Calculated properties

A C atom (in CH3; bonded to 3 H, and to Al of the surface) of reacted InMe3 (split into C2H6In (on O) and CH3 (on Al)) on bare a-Al2O3 (coverage = 0.90/nm2) was studied in r2SCAN on r2SCAN+rVV10 geometries (remark: one small patch, and a learned potential made the glass; other products may be lower), where its Q_Bader of C (ground state) equals -0.70 e, its Bader charge of C with the core hole (hole charge included) equals -1.34 e and its increase in the adsorbate's Bader electron population with the core hole (an overestimate of the charge transfer) equals 0.16.

Within r2SCAN on r2SCAN+rVV10 geometries, a C atom (in a molecule with no bond to the surface; bonded to 2 O and C) of intact adsorbed tBuCOOH on α-cristobalite SiO2(101) with 2.4 OSiMe3 and 2.4 OH per nm² (coverage 0.61 per nm²) (remark: one of several forms of this termination; at best metastable, as a reacted form is lower) is found to have a Q_Bader of C (ground state) of 1.57 e, a Bader charge of C with the core hole (hole charge included) of 0.46 e and an increase in the adsorbate's Bader electron population with the core hole (an overestimate of the charge transfer) of 0.09.